Simulation summary

Within B3LYP-D4/C-PCM, the second TS in the aqueous Zr-O bond-breaking reaction between H3PO4 and the Zr(OH)2F-OZr(OH)3 cluster model of ZrO2 (3 further explicit waters, etchant at 1 mol/L, a path on which the metal first binds the new group; at this point: H transfer) is found to have a Zr–O distance to the leaving group of 2.106 Å and an imag. freq. (abs. value) of 901 cm-1. Re on Al's site in alpha-Al2O3 [R-3c] (in its lowest form at each charge) was studied in DD-r2SCAN (remark: not checked against measurements), where its relaxation volume at charge +1, Fermi level at the top of the valence band equals 8.0 Å3 and its relaxation volume in charge state +1 with the Fermi level at the conduction band minimum equals 16.1 Å3. the gas-phase formation of Al(CH3O)2Cl and HCl from Al(CH3O)Cl2 and CH3OH by protonolysis was studied in collision-limit rate theory on CCSD(T)//ωB97X-D3(BJ) (remark: the same calculation in ωB97M-V missed its lab check on rates; no saddle was found, and the real rate may be far lower; the pair may be trapped as a complex), where its upper bound on log10 k_HPL at 100 °C (k in cm³/molecule/s) equals -13.3, its upper bound on log10 k_HPL at 200 °C (k in cm³/molecule/s) equals -12.7, its upper bound on log10 k_HPL at 300 °C (k in cm³/molecule/s) equals -12.3 and its upper bound on log10 k_HPL at 400 °C (k in cm³/molecule/s) equals -12.1. Within r2SCAN+rVV10 on r2SCAN geometries, the recoil ejection of WF from the surface of pristine W(110) after an uptake of 1.2 F atoms nm⁻² (kick along the outward normal to the group WF as a whole with ligands that it shared with its neighbours, which has 10 W-W and 1 F-W bonds to the surface and whose W lies 1.62 Å below the highest atom, 0.85 nm² cell at 0 K) (remark: the same calculation in r2SCAN missed its lab check on differences between elements' cohesive energies) is found to have an unrelaxed removal energy of neutral WF (all atoms fixed) of 10.70 eV. Within LAK ΔSCF on r2SCAN geometries, an O atom (bonded to 1 Zr at 2.02 Å and 3 Ti at 2.09 to 2.11 Å; 3.0 Å from the defect's centre; 1.1 Å outside the electrode's outer plane that the polarization points towards) at interstitial N (1.4 Å outside the electrode's outer plane that the polarization points towards) in a stack of TiN(111)–Hf0.5Zr0.5O2–TiN(111) sandwich structure with Hf0.5Zr0.5O2 in the orthorhombic phase (remark: atoms' shifts narrowly missed their lab check; one small model of the interface; the stack's own moments are left out; the oxide's binding energies are probably too high) is found to have an O 1s CEBE (zero at EF, scale calibrated to one measured line) of 531.24 eV. Substitutional F (F_Si) in the off-centre configuration in ZrSi2 [Cmcm, orthorhombic] (the 4c Si site whose nearest neighbor is Si at 2.60 Å) was studied in r2SCAN + defect scattering theory (remark: not checked against measurements; another form may be the real one), where its dρ_0,a/dc (c → 0) equals 23.5 μΩ cm per at.%. Bi diffusion by exchange with a vacancy in IrO2 [P4_2/mnm, tetragonal] (on Ir's site, paired with a vacancy of Ir) was studied in PBEsol on r2SCAN geometries (remark: not checked against measurements; activation energies built on it missed their lab check), where its migration energy along [001] equals 4.81 eV, its Em (3D), upper bound equals 4.81 eV and its highest transition-state energy among the impurity hops, referenced to the ground-state impurity–vacancy complex equals 2.95 eV. Within r2SCAN molecular dynamics, a recoiling B atom in BN (hexagonal BN structure, bonded to 3 N, 192-atom cell at 0 K, at r2SCAN+rVV10's lattice, kicked about 3° off [0001], 88° from pointing at a bonded neighbour, on a line that passes 0.2 Å from the N atom 3.2 Å ahead) is found to have a highest kinetic energy reached by any atom except the primary knock-on atom after a recoil of 35.7 eV of 14.4 eV, a highest kinetic energy reached by any atom except the primary knock-on atom after a recoil of 39.1 eV of 17.5 eV and a highest kinetic energy reached by any atom except the primary knock-on atom after a recoil of 42.8 eV of 20.9 eV. Within r2SCAN+rVV10, an individual Fe atom on the (0001) surface of Ti (unreacted with the surface) (remark: this method missed its lab check; the slab's magnetism may be an artefact) is found to have a −E_ads, relative to the free atom (positive for stable adsorption) of 3.91 eV. A Ga atom (bonded to 4 O at 1.79 to 1.88 Å) (the higher in coupling of 2 such) in amorphous Ga-Zn oxide (Ga:Zn = 5:1) (defect-free, quenched sample 8) was studied in LAK on r2SCAN geometries (remark: such values missed their lab check; a learned potential made the glass), where its ⁷¹Ga QCC (C_Q) equals -18.4 MHz. Nb-site Ir (IrNb) in trigonal LiNbO3 was studied in G₀W₀@r2SCAN + r2SCAN relaxation energies (remark: spin-orbit coupling matters here, and is left out; less sure for a partly filled d or f shell; the host's gap is unsure; not converged with the cell's size; not checked against measurements), where its transition level ε(−1/−2) measured from the VBM equals 3.11 eV. Si at an interstitial site (Si_i) in HfC [Fm-3m, cubic] was studied in optB86b-vdW on r2SCAN geometries (remark: not checked against measurements), where its solution energy of Si relative to bulk Si equals 5.73 eV.